Calculated properties

formula & symmetry & system & theory & remark & result \\
\hline
BCl3 adsorbate on an AlN(10-10) slab whose top Al each carry one F and whose top N each carry one H & - & coverage 1.08 per nm², reacted: split into BFCl2 (with F from the surface, unbound) and Cl (on Al), 1 B-Cl bond opened & rev-vdW-DF2//r2SCAN+rVV10 & not checked against measurements; other products may be lower & reactive adsorption energy from the gas (negative if exothermic) -0.63 eV \\
Ti on Si's site near the interface of nitrided SiO2 on the polar faces of 4H-SiC & - & d = 3.1 Å into 4H-SiC, interface 1, 4H-SiC (0001) (Si face)/nitrided SiO2 & HISS & one site in one model; shallow levels aren't counted & stable charge with the Fermi level at the VBM of 4H-SiC 0.00 e; stable charge with the Fermi level at the CBM of 4H-SiC -1 e \\
AlAs(110) surface without adsorbates & - & neutral In atom on Al's site, 1.36 nm² surface cell & r2SCAN+rVV10 & this method missed its lab check & segregation energy from the sixth atomic layer to the top atomic layer (negative if favourable) -0.34 eV; segregation energy from the sixth atomic layer to the second atomic layer (negative if favourable) -0.05 eV; segregation energy from the sixth atomic layer to the third atomic layer (negative if favourable) -0.03 eV; segregation energy from the sixth atomic layer to the fourth atomic layer (negative if favourable) 0.00 eV \\
O vacancy in low-density a-InGaZnO4 (density 4.75 g/cm³) & - & 31 sampled electron trap sites, EF at the CBM & r2SCAN & a learned potential made the glass; not checked against measurements & share of sites whose stable charge is 0 71 %; share of sites whose stable charge is +2 29 % \\
amorphous Ga2O3 & - & Ga atom (bonded to 5 O; to 4 O without the defect; 2.59 Å from the defect) at interstitial H (charge -1; as a hydroxyl; nearest metals Ga at 2.4 Å, Ga at 2.6 Å, Ga at 2.6 Å, Ga at 2.7 Å and Ga at 2.8 Å) & r2SCAN & not checked against measurements; a learned potential made the glass; metals trap two of the electrons; includes a lasting rearrangement of the glass; without the cell's charged background, about 0.2 eV higher per unit of positive charge; with the core hole its sign may differ & initial-state Ga 1s binding-energy shift (relative to its element's mean in the defect-free film) -0.36 eV; initial-state Ga 1s binding-energy shift (relative to the same atom without the defect) -0.31 eV \\
gas-phase dissociative electron attachment e⁻ + Y(NMe2)2(OH) → Y(NMe2)2⁻ + OH & - & - & B2GP-PLYP-D3(BJ)//ωB97X-D3(BJ) & not checked against measurements & thermochemical threshold energy at 0 K 4.67 eV \\
RuH2(PF3)(ads) → RuH2(ads) + PF3(ads) on mixed-terminated (Al/Ru) RuAl(110) & - & - & harmonic transition-state theory on optB88-vdW//rev-vdW-DF2 & the same calculation in rev-vdW-DF2 missed its lab check on barriers; a ligand is bound by another atom than usual; the saddle has no imaginary mode on a rigid slab & log10 of the forward rate constant in s⁻¹ (200 °C) 11.9; log10 of the forward rate constant in s⁻¹ (300 °C) 12.1; log10 of the forward rate constant in s⁻¹ (400 °C) 12.2 \\
α-aluminium oxide & R-3c & Y incorporated on the Al sublattice next to F incorporated on the O sublattice, charge +1, atom: Y with 8 O at 2.03 to 3.06 Å and 1 F at 2.39 Å, part of the defect & r2SCAN & - & Bader charge of Y (ground state) 2.18 e \\